First-principles data

Within MACE-MPA-0 (machine-learned potential), a neutral S vacancy in a sheet of MnS2 (36-atom cell, Mn-rich) is found to have a formation energy of 0.22 eV.